| Formula | Symmetry | Case | Method | Remark | Result |
|---|---|---|---|---|---|
| rutile VO2 | P42/mnm | (110) surface, 12.8 Å film | HSE06 | - | magnetization M 0.33 μB/atom |
| ordered ScP₀.₅As₀.₅ | No. 166 | (112̄0) slab, 5.6 Å thick | SCAN+rVV10 | - | work function 4.35 eV |
| Sn₂Sc₃Zr₃ | No. 69 | - | SCAN | - | volume 22.2 Å³/atom |
| NiCN₂ | No. 63 | neutral Ni vacancy (V_Ni), supercell size: 32 atoms | r2SCAN | doubtful | total spin moment per cell 0.037 μB |